DFT results

formula  symmetry  system  theory  remark  dissociative chemisorption energy of CO₂ with fragments on neighbouring sites at the r²SCAN level [eV]
Ni₂Sn  No. 194  (112̄0) surface plane  r2SCAN  on (11−20), C next to Ni, O to Ni and Sn  -0.19